| crystal | space group | method | result |
|---|---|---|---|
| Mo20FeSi42 | P2 | DFT-r2SCAN | net magnetization 0.00 μB per atom |
| TiSi10P12 | P3m1 | DFT-HSE06 | calculated band gap 0.41 eV |
| CsInHfBr6 | F-43m | DFT-HSE06 | calculated band gap 4.21 eV |
| HfNaOBr3 | Cmmm, No. 65 | DFT-r2SCAN | net magnetization 0.00 μB per atom |